Computed values

diamond cubic Si (Fd-3m), Y on Si's site, charge 0, spin 1/2, about C1 symmetry, nucleus: Si with 4 Si at 2.36 to 2.37 Å, 3.07 Å from the atom with the most spin, mean of 2 alike by r2SCAN on HSE06 geometries (remark: sensitive to the k-mesh) → net spin on the atom (in its Voronoi cell) 0.021 electrons
monoclinic HfO2 (P21/c, #14), Sc-for-Hf substitution (ScHf), charge 0, spin 1/2, about C1 symmetry, nucleus: Sc with 7 O at 2.05 to 2.33 Å, part of the defect, 2.19 Å from the atom with the most spin by HSE06 (remark: a lower, rearranged state exists) → net spin on the atom (in its Voronoi cell) -0.009 electrons, net s spin on the atom (in its PAW sphere) -0.001 electrons, net p spin on the atom (in its PAW sphere) -0.002 electrons, net d spin on the atom (in its PAW sphere) -0.009 electrons
alpha-quartz SiO2, As–P complex (AsSi–PSi), charge +1, spin 1/2, about C1 symmetry, nucleus: Si with 4 O at 1.60 to 1.64 Å, 3.19 Å from the atom with the most spin by PBEsol on HSE06 geometries (remark: this charge is never the stable one) → net spin on the atom (in its Voronoi cell) 0.008 electrons
β-Si3N4, C at an interstitial site (C_i), charge +1, spin 1/2, about C1 symmetry, nucleus: Si with 3 N at 1.71 to 1.74 Å and 1 C at 1.82 Å, 1.82 Å from the atom with the most spin by DD-PBE0 on HSE06 geometries → net spin on the atom (in its Voronoi cell) 0.010 electrons
zinc-blende Si0.5Ge0.5 (F-43m, #216), Ge self-interstitial (Ge_i), an ordered alloy, charge +1, spin 1/2, about Cs symmetry, nucleus: Ge with 3 Si at 2.39 to 2.42 Å and 1 Ge at 2.48 Å, 3.19 Å from the atom with the most spin by PBEsol on HSE06 geometries (remark: this charge is never the stable one) → net spin on the atom (in its Voronoi cell) 0.029 electrons
hexagonal La2O3 (P-3m1, #164), O self-interstitial (O_i), charge +1, spin 1/2, about Ci symmetry, nucleus: La with 7 O at 2.28 to 2.73 Å, 2.55 Å from the atom with the most spin, mean of 2 alike by r2SCAN on HSE06 geometries (remark: this charge is never the stable one) → net spin on the atom (in its Voronoi cell) 0.009 electrons
4H-SiC, B at an interstitial site (B_i), 4H polytype, charge +2, spin 1/2, about C3v symmetry, nucleus: Si with 4 C at 1.87 to 2.02 Å, 3.67 Å from the atom with the most spin, mean of 3 alike by DD-PBE0 on HSE06 geometries → net spin on the atom (in its Voronoi cell) 0.018 electrons
beta-Ga2O3, Si–O complex (Si_Ga–O_i), charge 0, spin 1/2, on the Ga site with 4 O at a mean 1.84 Å, about C1 symmetry, nucleus: O with 1 Si at 1.76 Å, 2 Ga at 1.92 to 2.02 Å and 1 O at 2.01 Å, 2.01 Å from the atom with the most spin by r2SCAN on HSE06 geometries (remark: this charge is never the stable one) → net spin on the atom (in its Voronoi cell) 0.254 electrons
zircon-type HfSiO4, vacancy–H complex (V_O–H_i), charge 0, spin 1/2, about Cs symmetry, nucleus: Hf with 7 O at 2.10 to 2.31 Å and 1 H at 2.33 Å, 3.66 Å from the atom with the most spin by r2SCAN on HSE06 geometries (remark: this charge is never the stable one) → net spin on the atom (in its Voronoi cell) 0.191 electrons